Calculated properties

DFT (r2SCAN) run on WMoAl2 in P4mm, (110) surface, 6.8 Å film finished: surface formation energy = 2.0 J/m2
PET-MAD-S 1.6 (machine-learned potential) run on ZrV3C4 in R-3m, (11-20) surface, 4.5 Å film finished: surface formation energy = 3.4 J/m2
DFT (r2SCAN) run on BaMgO2 in Pnma, (001) facet, 12.0-Å-thick slab finished: EA = 1.5 eV
DFT (r2SCAN) run on La3CrAlS7 in P63 finished: theoretical widest band gap in the vicinity of the Fermi level = 0.712 eV, theoretical occupied-unoccupied gap = 0.056 eV
optPBE-vdW run on RuCoNi in Pmm2 finished: DOS within ~0.4 eV of EF = 1.343 states/eV per atom, DOS spin polarization near EF = -22.65 %, max. atomic spin moment ms = 1.541 μ_B
DFT (r2SCAN) run on CsBa2Nb3O10 in P4/mmm, neutral O vacancy (site 4 of 4), 32-atom cell finished: average outward displacement of the defect's nearest neighbors = 0.056 angstrom, maximum host-atom displacement = 0.190 angstrom
DFT (r2SCAN) run on C40 TiSi2 in P6222, (11-20) facet, 3.9-Å-thick slab finished: surface formation energy = 1.8 J/m2
r2SCAN+SOC run on V7Ru in Im-3m, neutral V-on-Ru antisite, 32-atom cell finished: DOS within ~0.4 eV of EF = 1.315 states/eV per atom
DFT (PBEsol) run on YPd4Au3 in Pmma, Pt replacing Au (site 2 of 3), 1 out of 12 finished: energy of substitution = 0.1 eV
DFT (r2SCAN) run on Pd6AuIn8 in R-3, neutral Pd vacancy, relative to the pure elements, supercell of 30 atoms finished: defect formation enthalpy ΔHf = 1.4 eV
DFT (r2SCAN) run on Mg3Y3Ir2Au in P-62m finished: atomic volume = 21 Å3/atom
hybrid DFT (HSE06) run on Y3Sc5N8 in C2/m, As replacing N (site 1 of 4), 1 out of 16 (remark: doubtful: it includes the strain energy of another functional's geometry) finished: energy of substitution = 3.8 eV
AM05 run on MoNi3 in P63/mmc, Co substituting for Mo, 1 in 6 finished: DOS within ~0.4 eV of EF = 1.031 states/eV per atom, DOS spin polarization near EF = -14.12 %, total magnetic moment per cell = 2.709 μ_B, max. atomic spin moment ms = 1.746 μ_B
rSCAN run on NaAsS2 in C2/c, (001) facet, 11.0-Å-thick slab (remark: doubtful: it includes the strain energy of another functional's geometry) finished: surface formation energy = 0.1 J/m2
vdW-DF-cx run on Ta5Nb6Pd in Immm finished: DOS within ~0.4 eV of EF = 1.041 states/eV per atom
DFT (r2SCAN) run on Ba2SeTe in R-3m, (11-20) facet, 4.8-Å-thick slab finished: valence band maximum below the vacuum level = 4.5 eV
rVV10 run on TaSn4S7Se3 in P3m1, In substituting for Sn (site 3 of 4), 1 in 12 finished: DOS within ~0.4 eV of EF = 0.265 states/eV per atom
DFT (r2SCAN) run on Hf3Ti3Ge2Si in P-62m, (10-10) facet, 6.0-Å-thick slab finished: mean nearest-neighbour (NN) spacing = 2.625 angstrom, vertical distance between the film's topmost and bottommost nuclei = 4.454 angstrom, min. internuclear distance = 2.522 angstrom
hybrid DFT (HSE06) run on Ti5InGa2 in I4/mcm, neutral In vacancy, relative to the pure elements, supercell of 32 atoms (remark: doubtful: it includes the strain energy of another functional's geometry) finished: defect formation enthalpy ΔHf = 2.2 eV
PBEsol+DMFT run on MoPt3 in P63/mmc finished: max. long-lived d moment (PM state) = 0.216 μ_B, largest instantaneous d-shell moment m_inst = 1.801 μ_B, quasiparticle mass enhancement = 1.120
DFT (PBEsol) run on MgPd5Ag4 in P4/mmm, (101) facet, 6.2-Å-thick slab finished: DOS within ~0.2 eV of EF = 0.501 states/eV per atom
rVV10 run on CrSCl in P3m1, nanosheet, 3 monolayers (remark: doubtful) finished: valence band maximum below the vacuum level = 6.4 eV
hybrid DFT (HSE06) run on Zr4TaC4 in I4/m, (100) facet, 10.9-Å-thick slab finished: theoretical band gap = 0.0 eV
SevenNet-l3i5 (machine-learned potential) run on Ba2Bi2O2Se3 in C2/m, Sn substituting for Bi, 1 in 6 finished: energy of substitution = -0.1 eV
r2SCAN+rVV10 run on gamma-Ba4Ta2O9 in P63/m, Br replacing O (4-fold site), 1 out of 18 finished: energy of substitution = 3.0 eV
WC run on Hf3Zn2 in P4/mmm, (101) facet, 9.5-Å-thick slab finished: DOS within ~0.2 eV of EF = 0.899 states/eV per atom
DFT (r2SCAN) run on TaNbRu4Rh2 in Pmm2, neutral Ru vacancy (site 4 of 4), 32-atom supercell finished: DOS within ~0.4 eV of EF = 0.912 states/eV per atom
DFT (r2SCAN) run on PdCo2Ta4Se12, neutral Se vacancy (site 6 of 6) in a sheet, 38-atom cell finished: EA = 5.3 eV
DFT (r2SCAN) run on BiAsSe in Pnma, (110) facet, 8.7-Å-thick slab finished: surface formation energy = 0.3 J/m2
DFT (PBEsol) run on Sc2RuBi in P4/mmm, Mn replacing Sc, 1 out of 16 (remark: doubtful) finished: energy of substitution = 1.9 eV
r2SCAN+rVV10+SOC run on GaB5P6 in P1, Hg replacing B (site 3 of 5), 1 out of 10 (remark: doubtful: it includes the strain energy of another functional's geometry) finished: energy of substitution = 3.2 eV
DFT (PBEsol) run on Hf5Zr2N7 in I4/mmm, Pb substituting for Hf (site 1 of 3), 20% Pb finished: DOS within ~0.4 eV of EF = 0.246 states/eV per atom